Within r²SCAN+U, O25Ta9V (space group I-4, tetragonal) is found to have a bulk modulus K of 186 GPa.